DFT results

With PBEsol, we obtain for F diffusion along the Σ11 (113)[1-10] symmetric tilt grain boundary in bcc Mo (remark: the same calculation in r2SCAN missed its lab check) a segregation energy relative to the most stable site in bulk Mo (negative = favourable) of -2.60 eV.